First-principles data

Within r2SCAN ΔSCF on r2SCAN+rVV10 geometries, a surface O atom (bonded to Si, and to Zr of the adsorbate; 0.3 Å below the adsorbate-free surface's top heavy atom) beside the adsorbed product of the step O-ZrCl3* + NH3 → O-ZrCl2(NH2)* + HCl (earlier: ZrCl4 binds at O-H and loses Cl as HCl) on OH-terminated α-cristobalite SiO2(101) bearing 4.9 single Si–OH groups per square nanometer (surface concentration Γ = 0.61 nm⁻²) (remark: its lab check passed, but had no case like this; the product may have lower forms) is found to have an O 1s BE (vs. E_vac of the adsorbate-free surface, one-point calibration to experiment) of 537.12 eV, an O 1s binding energy shift relative to the substrate peak of -0.86 eV, a ΔBE_initial(O 1s) vs. substrate peak of -0.15 eV and a screening component of the substrate-referenced oxygen 1s binding-energy shift of -0.71 eV.
V_N near the Si3N4/GaN interface on the polar faces of GaN (GaN side of interface 2, the N-face (000-1) of GaN facing Si3N4, 6.0 Å in, 4 Ga neighbours) was studied in HSE06 (remark: one site in one model; this method missed its lab check), where its effective U for charge state +2 equals -0.05 eV, its effective U for charge state +1 equals 2.68 eV and its effective U for charge state 0 equals 0.08 eV.
Within r²SCAN, an O atom (bonded to 1 Ga and 2 Zn; 3.66 Å from the defect) at an O vacancy (charge +2; the missing O was bonded to 1 In and 2 Ga; nearest metals In at 2.1 Å, Ga at 2.6 Å, Ga at 2.6 Å, In at 3.3 Å and Zn at 3.4 Å) in a-InGaZnO4 (low density, 5.53 g/cc) (remark: not checked against measurements; a learned potential made the glass; without the cell's charged background, about 0.2 eV higher per unit of positive charge; with the core hole its sign may differ) is found to have an initial-state O 1s core-level binding energy shift relative to the O average in the defect-free film of -0.21 eV and an initial-state oxygen 1s core-electron binding energy minus that of the same atom without the defect of -0.04 eV.
the elementary step MoO2* + * → MoO* + O* on Mo(110) was studied in rev-vdW-DF2 (remark: the saddle has no imaginary mode on a rigid slab; an earlier saddle may be higher), where its breaking Mo-O bond distance at the TS equals 3.15 Å, its Bader charge on the adsorbate in the transition state (net) equals -1.80 e and its ZPE correction to the forward barrier equals 0.00 eV.
a free pair of neutral iron and strontium atoms (lowest-energy state found, separate α and β spatial orbitals) was studied in scalar-relativistic r2SCAN, where its difference between the numbers of majority- and minority-spin electrons at 0.25 Å equals 2, its difference between the numbers of majority- and minority-spin electrons at 0.3 Å equals 2, its difference between the numbers of majority- and minority-spin electrons at 0.35 Å equals 0.00, its difference between the numbers of majority- and minority-spin electrons at 0.4 Å equals 4, its difference between the numbers of majority- and minority-spin electrons at 0.45 Å equals 4 and its difference between the numbers of majority- and minority-spin electrons at 0.5 Å equals 2.
Within rev-vdW-DF2//r2SCAN+rVV10, MoO2Cl2 adsorbed on a full inhibitor layer of 1,2,4-triazole (bound by triazole + OH* → C2H2N3* + H2O; 2.7 per nm²), less one molecule per cell, on a-Al2O3 with an OH site density of 7.2 sites/nm² (A = 1.11 nm² per cell) (remark: not checked against measurements; one patch of a glass that a learned potential made; the slab has a lower form) is found to have an E_ads of the molecule (negative = bound) of -1.25 eV.
Within harmonic transition-state theory on optB88-vdW//rev-vdW-DF2, the reaction CHNH* → HCN* + H* on Ni(111) (remark: the same calculation in rev-vdW-DF2 missed its lab check on barriers) is found to have a log10 of the forward rate coefficient in s⁻¹ at 200 °C of 2.0, a log10 of the forward rate coefficient in s⁻¹ at 300 °C of 4.0, a log10 of the forward rate coefficient in s⁻¹ at 400 °C of 5.5 and a log10 k_b (s⁻¹ per site, unit coverages) at 300 °C of 1.2.
the ionizing collision of an electron with a free SiClBrI2 molecule producing SiClBrI + I⁺ + 2e was studied in CCSD(T)//ωB97X-D3(BJ) (remark: not checked against measurements), where its 0 K thermochemical limit for the reaction equals 13.16 eV.